With r²SCAN+rVV10, we obtain for tetragonal NaCsTe in P4/nmm (for T = 300 K) a median phonon MFP for thermal transport of 18 nm, a thermal-conductivity-weighted median phonon group velocity of 1.3 km/s and a median phonon scattering time for heat-carrying modes of 12 ps.
Calculations on monoclinic PrLiO2 in P2_1/c (for T = 300 K) with r2SCAN yield a median phonon MFP for thermal transport of 24 nm, a thermal-conductivity-weighted median phonon group velocity of 3.2 km/s and a median phonon scattering time for heat-carrying modes of 6.9 ps.
With r²SCAN+rVV10, we obtain for trigonal CrIn2Te4 in P-3m1 (for T = 300 K) a median phonon MFP for thermal transport of 33 nm, a thermal-conductivity-weighted median phonon group velocity of 1.4 km/s and a median phonon scattering time for heat-carrying modes of 21 ps.
With r2SCAN, we obtain for hexagonal CrBeEr3S7 in P6_3 (for T = 600 K) a median phonon MFP for thermal transport of 15 nm, a thermal-conductivity-weighted median phonon group velocity of 2.4 km/s and a median phonon scattering time for heat-carrying modes of 4.9 ps.
With r2SCAN, we obtain for rhombohedral Cr3Ag2SbS8 in R-3m (for T = 300 K) a median phonon MFP for thermal transport of 54 nm, a thermal-conductivity-weighted median phonon group velocity of 2.4 km/s and a median phonon scattering time for heat-carrying modes of 24 ps.
With r²SCAN+rVV10, we obtain for monoclinic NiNb2Se2S4 in C2/m (for T = 600 K) a median phonon MFP for thermal transport of 43 nm, a thermal-conductivity-weighted median phonon group velocity of 2.9 km/s and a median phonon scattering time for heat-carrying modes of 12 ps.
Calculations on hexagonal ZrMn2Ba3O9 in P6_3/mmc (for T = 600 K) with r²SCAN+U yield a median phonon MFP for thermal transport of 22 nm, a thermal-conductivity-weighted median phonon group velocity of 3.1 km/s and a median phonon scattering time for heat-carrying modes of 6.3 ps.
With r2SCAN, we obtain for NiPdSi2 in P21/m (at 300 K) a median phonon MFP for thermal transport of 38 nm, a thermal-conductivity-weighted median phonon group velocity of 3.1 km/s and a median phonon scattering time for heat-carrying modes of 10 ps.
With r2SCAN, we obtain for alpha-PtNa2O3 (for T = 600 K) a median phonon MFP for thermal transport of 17 nm, a thermal-conductivity-weighted median phonon group velocity of 2.9 km/s and a median phonon scattering time for heat-carrying modes of 5.3 ps.
With r²SCAN+U, we obtain for monoclinic SnNiCu2O4 in P2/m (for T = 300 K) a median phonon MFP for thermal transport of 180 nm, a thermal-conductivity-weighted median phonon group velocity of 3.1 km/s and a median phonon scattering time for heat-carrying modes of 49 ps.
With r2SCAN, we obtain for tetragonal Ga2MnS4 in P-42m (for T = 600 K) a median phonon MFP for thermal transport of 51 nm, a thermal-conductivity-weighted median phonon group velocity of 2.6 km/s and a median phonon scattering time for heat-carrying modes of 17 ps.
With r²SCAN+rVV10, we obtain for orthorhombic Sr2BaS3 in Immm (for T = 600 K) a median phonon MFP for thermal transport of 22 nm, a thermal-conductivity-weighted median phonon group velocity of 2.4 km/s and a median phonon scattering time for heat-carrying modes of 7.9 ps.
Calculations on Al2TeO6 in P42/mnm (at 300 K) with r2SCAN yield a median phonon MFP for thermal transport of 97 nm, a thermal-conductivity-weighted median phonon group velocity of 4.6 km/s and a median phonon scattering time for heat-carrying modes of 16 ps.
With r2SCAN, we obtain for cubic Rh5InS8 in F-43m (for T = 300 K) a median phonon MFP for thermal transport of 25 nm, a thermal-conductivity-weighted median phonon group velocity of 2.4 km/s and a median phonon scattering time for heat-carrying modes of 8.6 ps.
With r²SCAN+U, we obtain for monoclinic NiMg5O6 in C2/m (for T = 300 K) a median phonon MFP for thermal transport of 97 nm, a thermal-conductivity-weighted median phonon group velocity of 5.4 km/s and a median phonon scattering time for heat-carrying modes of 16 ps.
Calculations on monoclinic MnCa5Se6 in C2/m (for T = 300 K) with r²SCAN+rVV10 yield a median phonon MFP for thermal transport of 35 nm, a thermal-conductivity-weighted median phonon group velocity of 2.4 km/s and a median phonon scattering time for heat-carrying modes of 14 ps.
With r2SCAN, we obtain for monoclinic Y3LuO6 in C2 (for T = 600 K) a median phonon MFP for thermal transport of 59 nm, a thermal-conductivity-weighted median phonon group velocity of 3.1 km/s and a median phonon scattering time for heat-carrying modes of 17 ps.
With r2SCAN, we obtain for monoclinic AlCuTeSe in Cc (for T = 300 K) a median phonon MFP for thermal transport of 150 nm, a thermal-conductivity-weighted median phonon group velocity of 2.2 km/s and a median phonon scattering time for heat-carrying modes of 59 ps.
With r2SCAN, we obtain for tetragonal Cs3TaO8 in I-42m (for T = 300 K) a median phonon MFP for thermal transport of 5.6 nm, a thermal-conductivity-weighted median phonon group velocity of 1.4 km/s and a median phonon scattering time for heat-carrying modes of 4.0 ps.
With r²SCAN+U, we obtain for tetragonal OsFeO4 in I4_1md (for T = 300 K) a median phonon MFP for thermal transport of 77 nm, a thermal-conductivity-weighted median phonon group velocity of 3.2 km/s and a median phonon scattering time for heat-carrying modes of 21 ps.
Calculations on monoclinic TaCaF7 in P2_1/m (for T = 300 K) with r2SCAN yield a median phonon MFP for thermal transport of 2.8 nm, a thermal-conductivity-weighted median phonon group velocity of 2.0 km/s and a median phonon scattering time for heat-carrying modes of 1.4 ps.
With r2SCAN, we obtain for monoclinic ThCu2K2S4 in C2/m (for T = 300 K) a median phonon MFP for thermal transport of 17 nm, a thermal-conductivity-weighted median phonon group velocity of 2.2 km/s and a median phonon scattering time for heat-carrying modes of 7.5 ps.
Calculations on BiSbTe3 in P2/m (at 300 K) with r²SCAN+rVV10 yield a median phonon MFP for thermal transport of 31 nm, a thermal-conductivity-weighted median phonon group velocity of 1.3 km/s and a median phonon scattering time for heat-carrying modes of 21 ps.
With r2SCAN, we obtain for trigonal Ru2ZnBa3O9 in P-3m1 (for T = 600 K) a median phonon MFP for thermal transport of 9.3 nm, a thermal-conductivity-weighted median phonon group velocity of 2.9 km/s and a median phonon scattering time for heat-carrying modes of 2.8 ps.